Calculated properties

crystal; space group; system; functional; remark; defect formation energy [eV]
Al3InP3As; Cm, monoclinic; neutral In monovacancy, 48-atom cell, from the pure elements; LDA; doubtful: it includes the strain energy of another functional's geometry; 4.59
Hf6ZrC3N4; C2/m; neutral N vacancy (next to 3 Hf and 3 Zr), 42-atom cell, from the pure elements; r2SCAN; doubtful; 3.57
Pb8S4Se3Te; P-1; neutral Pb vacancy (site 2 of 4), 32-atom cell, from the pure elements; optB86b-vdW; doubtful: it includes the strain energy of another functional's geometry; 2.44
PtPd9Zn2 intermetallic; P4/mmm, tetragonal; neutral Pt monovacancy, 48-atom cell, from the pure elements; PBEsol; -; 1.40
Y2NiAl8 intermetallic; P4/mmm, tetragonal; neutral Al monovacancy (site 2 of 3), 33-atom cell, from the pure elements; HSE06; doubtful: it includes the strain energy of another functional's geometry; 1.63
strontium hafnium telluride (Sr2HfTe4); Pbam, orthorhombic; neutral O interstitial, 28-atom cell, from the pure elements; vdW-DF2; doubtful: it includes the strain energy of another functional's geometry; -2.54
lutetium platinum silicide (LuPt2Si2); P4/nmm, tetragonal; neutral interstitial Lu, 30-atom cell, from the pure elements; r2SCAN+SOC; doubtful: it includes the strain energy of another functional's geometry; 2.93
Sc4SiAsS2; P2/m, monoclinic; neutral As on the S site (site 2 of 2), 32-atom cell, from the pure elements; LDA; doubtful: it includes the strain energy of another functional's geometry; 1.33
lithium hydroxide; P4/nmm, tetragonal; neutral interstitial Li, 48-atom cell, from the pure elements; PBEsol+D3(BJ); doubtful: it includes the strain energy of another functional's geometry; 0.45
Sn2GeSe3; P3m1, trigonal; neutral Ge monovacancy, 24-atom cell, from the pure elements; r2SCAN; doubtful: it includes the strain energy of another functional's geometry; -0.27
HfZr12Zn3; P4/mmm; neutral Zr-on-Zn antisite (site 1 of 2), 32-atom cell, from the pure elements; HSE06; doubtful: it includes the strain energy of another functional's geometry; 1.40
cadmium mercury zinc telluride (CdHg2ZnTe4); R3m, rhombohedral; neutral Hg on the Zn site, 32-atom cell, from the pure elements; SevenNet-l3i5 (machine-learned potential); -; 0.51
B6N5P; Pmm2, orthorhombic; neutral B monovacancy (site 2 of 4), 48-atom cell, from the pure elements; HSE06; doubtful: it includes the strain energy of another functional's geometry; 6.08
Ca4RhAg3 intermetallic; R-3m, rhombohedral; neutral interstitial Ca, 32-atom cell, from the pure elements; vdW-DF-C09; doubtful: it includes the strain energy of another functional's geometry; 1.91
Pt3Ag intermetallic; P-6m2, hexagonal; neutral N interstitial, 36-atom cell, Pt-rich; PET-MAD-S 1.6 (machine-learned potential); -; 2.60
Ga5InP3Sb3; P1, triclinic; neutral Sb on the Ga site (site 2 of 5), 24-atom cell, from the pure elements; PBEsol; doubtful; 1.58
AlIn4As4Sb; I-4m2, tetragonal; neutral interstitial As, 30-atom cell, from the pure elements; AM05; doubtful: it includes the strain energy of another functional's geometry; 2.14
Sb4SeTe5; Cm, monoclinic; neutral Te monovacancy (site 2 of 5), 30-atom cell, from the pure elements; SOGGA; doubtful: it includes the strain energy of another functional's geometry; 1.64
Pd3Ni3Ag2Sn4 intermetallic; P2/m, monoclinic; neutral Ni monovacancy (11-fold site), 24-atom cell, from the pure elements; r2SCAN; -; -0.05
lanthanum iridium gallium arsenide (La2Ir4GaAs3); P-4m2, tetragonal; neutral Ir monovacancy (site 3 of 3), 30-atom cell, from the pure elements; PBEsol; -; 0.76
Sn4Ge4SSe7; Pm, monoclinic; neutral S on the Se site (site 5 of 5), 32-atom cell, from the pure elements; r2SCAN+rVV10; -; -0.16
MnCu3Al4 intermetallic; P4/mmm, tetragonal; neutral Mn on the Cu site (next to 8 Al and 6 Cu), 32-atom cell, from the pure elements; r2SCAN; -; -0.49
niobium manganese silicide (Nb3Mn8Si); P3m1, trigonal; neutral Mn monovacancy (next to 6 Mn), 36-atom cell, from the pure elements; optPBE-vdW; doubtful: it includes the strain energy of another functional's geometry; 2.18
Y2Au2In intermetallic; P4/mbm, tetragonal; neutral Y monovacancy, 30-atom cell, from the pure elements; GAM; doubtful: it includes the strain energy of another functional's geometry; 2.12